Calculated properties

| Compound | Space group | Method | Electron density of states mass [m_e] | Effective density of conduction states at 300 K [per cm³] | Distance to the next conduction band [eV] | Hole mass [m_e] | Hole density of states mass [m_e] | Effective density of valence states at 300 K [per cm³] |
|---|---|---|---|---|---|---|---|---|
| Y3GaTe6 | Cmc21 | r2SCAN+rVV10 | 0.89 | 2.1e+19 | 0.22 | 0.47 | 1.5 | 4.7e+19 |